Simulation summary

With PBEsol on r²SCAN+rVV10 geometries, we obtain for a free-standing (101) film of 8 cation layers cut from polar orthorhombic (Pca21) Hf0.5Zr0.5O2 (polar axis c, Hf and Zr in alternate planes, with 3 H2O taken up on each face and 1 × (H⁺ taken off on the positive face and H⁺ added on the negative face) per 37 Å² cell) (remark: not checked against measurements) an energy relative to the bulk monoclinic (P21/c) phase and free H2O at 0 K of -0.4 meV per cation.